Simulation summary

- a stack of amorphous Al2O3 between W(110) electrodes, interface 1: r2SCAN meta-GGA (remark: one small model of the interface) density per area of W–Al bonds joining the electrode to the oxide 12.3 per nm², average length of interfacial W-Al bonds between electrode and oxide 2.89 angstrom, density per area of W–O bonds joining the electrode to the oxide 13.2 per nm², average length of interfacial W-O bonds between electrode and oxide 2.16 angstrom